DFT results

Calculations on an O atom (bonded to 1 In, 1 Ga and 1 Zn; 3.32 Å from the defect) at interstitial H (charge +1; as a hydroxyl; nearest metals Ga at 2.2 Å, Zn at 2.3 Å, Zn at 2.4 Å, In at 3.1 Å and Ga at 3.1 Å) in a-InGaZnO₄ at a low density of 4.75 g/cm³ with LAK on r²SCAN geometries (remark: such values missed their lab check; a learned potential made the glass; includes a lasting rearrangement of the glass) yield a C_Q(¹⁷O) of 4.83 MHz. Calculations on an O atom (bonded to 3 In and 1 Ga at 1.97 to 2.18 Å) in amorphous 3:1:2 indium-gallium-zinc oxide (defect-free, melt-quenched sample 6) with r²SCAN (remark: such values missed their lab check; a learned potential made the glass) yield a C_Q(¹⁷O) of -1.40 MHz and a quadrupole asymmetry parameter η of 0.37.